With rev-vdW-DF2, we obtain for Rh(C$_{2}$H$_{4}$)(PF$_{3}$)$_{2}$/RhAl(110) with mixed Al/Rh termination (remark: this method missed its lab check) a formation energy (against Rh(s), CH4(g), HF(g), PH3(g) and H2(g)) of -3.51 eV.